When PdIn (Pm-3m) (+2% biaxial strain in the (001) plane) is calculated with DFT (PBE), the volume is 18 Å³/atom.